Pt$_7$Ag (space group Fm$\bar{3}$m, no. 225)
functional: MACE-MPA-0 (machine-learned potential)
lowest optical phonon at the zone centre (negative if imaginary): 77.66 cm⁻¹

YTaO4 (space group P-4m2), at 5 GPa
functional: SevenNet-0 (machine-learned potential)
lowest optical phonon at the zone centre (negative if imaginary): -99.63 cm⁻¹

ZrTiO$_4$ (space group I4$_1$md, no. 109), P = 3 GPa
functional: DFT (PBEsol)
lowest optical phonon at the zone centre (negative if imaginary): 69.45 cm⁻¹
mean electronic relative permittivity: 6.400
long-wavelength refractive index (mean over directions): 2.530
birefringence (extraordinary less ordinary index): 0.164
lab value: ZrTiO4 (Pbcn): refractive index 2.2 (film, at 500 nm)

NaCaLuH$_6$ (space group P$\bar{6}$, no. 174)
functional: DFT (PBEsol)
lowest optical phonon at the zone centre (negative if imaginary): 46.93 cm⁻¹

Ba$_2$Zn$_2$As$_2$O (space group I4/mmm, no. 139)
functional: MACE-MPA-0 (machine-learned potential)
lowest optical phonon at the zone centre (negative if imaginary): -94.16 cm⁻¹

ZnPb4Se4Te (space group I4mm)
functional: PET-OMat-S (machine-learned potential)
lowest optical phonon at the zone centre (negative if imaginary): -116.6 cm⁻¹

RbKPb$_2$Bi$_2$ (space group P3m1, no. 156)
functional: DFT (PBEsol)
lowest optical phonon at the zone centre (negative if imaginary): 23.53 cm⁻¹

C$_{14}$H$_{14}$N$_4$O$_6$ (space group P$\bar{1}$, no. 2), P = 6 GPa
functional: rVV10
lowest optical phonon at the zone centre (negative if imaginary): 50.90 cm⁻¹